Compound & Symmetry & Functional & Calculated band gap [eV] & measured \\
\hline
cubic Ca₂Sn & - & HSE06 & 1.05 & Ca2Sn (Pnma): band gap 0.9 eV (298 K) \\
Fe1 O4 V1 & P4̄3m, No. 215 & r2SCAN+U & 2.32 & Fe1 O4 V1 (phase I, P-1): band gap 2.1 eV \\
Cu3 Li1 O2 & Ibam, No. 72 & PBE & 0.86 & - \\
TlIrS2 & R-3m & HSE06 & 0.52 & - \\